crystal	space group	method	result
Ca2RhPt3Ga4	P-4m2	r²SCAN	stiffness matrix element C11 147 GPa; stiffness matrix element C12 91.3 GPa; stiffness matrix element C13 108 GPa; stiffness matrix element C33 159 GPa; stiffness matrix element C44 33.2 GPa; stiffness matrix element C66 42.7 GPa
C₁₄H₁₁DyN₂O₁₁	P1̄	r²SCAN+rVV10	stiffness matrix element C24 -7.1 GPa; stiffness matrix element C25 2.1 GPa; stiffness matrix element C26 -3.2 GPa; stiffness matrix element C34 -5.1 GPa; stiffness matrix element C35 -0.6 GPa; stiffness matrix element C36 -3.1 GPa